At the DFT (PBEsol) level, the (100) facet of Ti$_6$IrCo (space group I4/mmm) (4.3 Å thick film) shows a magnetization M of 0.00 μB per atom.
At the PET-OMat-S (machine-learned potential) level, AgAlSeS (space group I2$_1$2$_1$2$_1$) shows a frequency of the highest optical mode at Γ in the computed cell of 406.6 cm^-1.
According to HISS, arsenic incorporated on the sulfur sublattice (AsS) in SiSSe (space group C2/m) (dopant: As, 10%) has a computed width of the largest electronic gap close to E$_F$ of 2.167 eV, a computed occupied-unoccupied gap of 2.167 eV, a net spin magnetic moment per cell of 1 μ_B and a maximum atom-resolved spin moment of 0.407 μ_B.
According to SevenNet-0 (machine-learned potential), antimony incorporated on the molybdenum sublattice (SbMo) (site 1 of 3) in WMo$_3$SSe$_7$ (space group Pm) (substituted fraction x = 1/12) (remark: doubtful: it includes the strain energy of another functional's geometry) has a substitutional energy of 2.84 eV.